r2SCAN predicts that Pd2V5Nb5 [Pmma] (2/2 SL) has an average distance from Nb to its 8 nearest neighbors of 2.785 angstrom.